We ran Meep, on r2SCAN+U with the gap of HSE06 on Ni5O8 [R-3m] and found that its wire-grid PER at 365 nm is 25.8 dB and its 365 nm transmittance as a wire-grid polarizer is 66 %.
When Nd5AlSe4 [I4/m] is calculated with Meep, on r2SCAN, the wire-grid PER at 365 nm is 11.3 dB and the 365 nm transmittance as a wire-grid polarizer is 64 %.
When YCu4Si2 [P42/mnm] is calculated with Meep, on r2SCAN, the wire-grid PER at 365 nm is 24.8 dB and the 365 nm transmittance as a wire-grid polarizer is 65 %.
We ran Meep, on r2SCAN on Nb4Fe4Si7 [I4/mmm] and found that its wire-grid PER at 365 nm is 31.8 dB and its 365 nm transmittance as a wire-grid polarizer is 65 %.
We ran Meep, on r2SCAN with the gap of HSE06 on Ba4NdIr3O12 [C2/m] and found that its wire-grid PER at 365 nm is 2.2 dB and its 365 nm transmittance as a wire-grid polarizer is 67 %.
We ran Meep, on r2SCAN on Sc6SbO12 [R-3] and found that its wire-grid PER at 365 nm is 0.1 dB and its 365 nm transmittance as a wire-grid polarizer is 96 %.
When YFe2Ge2 [I4/mmm] (gap: HSE06, wavelength: 365, period: 100, width: 30, height: 150) is calculated with Meep, on r2SCAN, the wire-grid PER at 365 nm is 25.5 dB and the 365 nm transmittance as a wire-grid polarizer is 65 %.
When Pd5GeSb [P63cm] (gap: HSE06, wavelength: 365, period: 100, width: 30, height: 150) is calculated with an index that was given by hand (remark: with an index that was given by hand), the wire-grid PER at 365 nm is 24.0 dB, the 365 nm transmittance as a wire-grid polarizer is 65 %, the Re(ñ) of the film at 365 nm is 2.08 and the optical constant k of the film at 365 nm is 2.40.
We ran Meep, on r2SCAN+U with the gap of HSE06 on normal spinel manganese gallate and found that its wire-grid PER at 365 nm is 0.4 dB and its 365 nm transmittance as a wire-grid polarizer is 95 %.
We ran Meep, on r2SCAN with the gap of HSE06 on Y5Re2O12 [C2/m] and found that its wire-grid PER at 365 nm is 1.3 dB and its 365 nm transmittance as a wire-grid polarizer is 87 %.
We ran Meep, on r2SCAN on ScCu4Hg [F-43m] and found that its wire-grid PER at 365 nm is 26.0 dB and its 365 nm transmittance as a wire-grid polarizer is 66 %.
When trinickel tetrasulfide [Fd-3m] is calculated with Meep, on r2SCAN, the wire-grid PER at 365 nm is 20.6 dB and the 365 nm transmittance as a wire-grid polarizer is 64 %.